Computed values

Crystal, Space group, Case, Theory, Remark, Result
LuNb2Al4, I4/mmm, -, r²SCAN, -, unit-cell parameter a 6.826 angstrom; c 5.451 angstrom; density 6.128 g/cm3; average distance from each atom to its closest neighbor 2.719 angstrom; distance from lutetium to the closest atom in its first coordination shell 2.947 angstrom; maximum first-shell Lu–neighbour separation r_max 3.675 angstrom
Ca3In2O6, I4/mmm, at 12 GPa, PET-MAD-S 1.6 (machine-learned potential), -, cell volume per atom 13.3 Å³ per atom
HgZn2Te3, Imm2, -, SG4, -, transverse elastic wave velocity in the polycrystal 1.714 km s⁻¹; θ_D from elastic constants 184.1 K
NbCu2, Immm, -, HSE, without LO-TO splitting, highest Γ-point phonon frequency 223 cm^-1
Al2Ga2N3As, P3m1, -3.6% uniaxial strain along [0001], HSE, -, mean density of states in a window of roughly ±0.2 eV centred on E_F 0.048 states/eV per atom
Ti2CrIr2CuGa2, P-4m2, -, v2-sregTM, -, mean density of states in a window of roughly ±0.2 eV centred on E_F 0.494 states/eV per atom; spin polarisation of the electronic states near the Fermi level -34.94 %; maximum local spin moment 1.641 Bohr magnetons
LiCuAg3Zn4, Imm2, +0.5% biaxial strain in the (010) plane, GAM, -, cell volume per atom 16.4 Å³ per atom
In3NP2, P3m1, -1.6% biaxial strain in the (0001) plane, SevenNet-l3i5 (machine-learned potential), -, elastic strain energy 4.648 meV per atom; mean in-plane stress (negative in compression) -2.125 GPa
Sr3NiN2O, P4/mmm, +0.75% biaxial strain in the (001) plane, GGA-PBEsol, doubtful: the gap is so narrow that the bands may be inverted, electron effective mass m* 2.84 mₑ
Cr2Ir3Pt3, Fmmm, on the lattice of Cr2Co3Ir3, HISS, -, net spin moment 0.63 μ_B/atom
Al2B6N5P3, P3m1, +1% uniaxial strain along [1-100], SevenNet-0 (machine-learned potential), -, elastic strain energy 0.103 meV per atom; stress along the uniaxial loading direction (positive for tension) 0.214 GPa
ordered CsBa0.5Sr0.5TeF, P4mm, at 3 GPa, SCAN0, -, calculated band gap E_g 2.62 eV